Calculated properties

Formula  System  Functional  Remark  Initial-state In 1s binding-energy shift (relative to its element's mean in the defect-free film) [eV]  Initial-state In 1s binding-energy shift (relative to the same atom without the defect) [eV]
amorphous InGaZnO4  In atom (bonded to 6 O; 2.67 Å from the defect) at interstitial H (charge -1; as a hydroxyl; nearest metals Zn at 2.4 Å, Zn at 2.4 Å, Zn at 2.5 Å, In at 2.7 Å and Ga at 2.8 Å)  r2SCAN  not checked against measurements; a learned potential made the glass; metals trap two of the electrons, and in HSE06 such forms are almost never as stable as charge +1; includes a lasting rearrangement of the glass; without the cell's charged background, about 0.2 eV higher per unit of positive charge; with the core hole its sign may differ  -0.52  0.04